First-principles data

Calculations on an O atom (bonded to 1 In and 2 Ga; 3.07 Å from the defect) at an O vacancy (charge 0; the missing O was bonded to 1 In, 1 Ga and 1 Zn; nearest metals Ga at 1.4 Å, Zn at 1.8 Å, In at 2.2 Å, Zn at 3.0 Å and In at 3.5 Å) in amorphous InGaZnO4 of low density (5.24 g/cm³) with LAK on r²SCAN geometries (remark: such values missed their lab check; a learned potential made the glass) yield a C_Q(¹⁷O) of 4.97 MHz.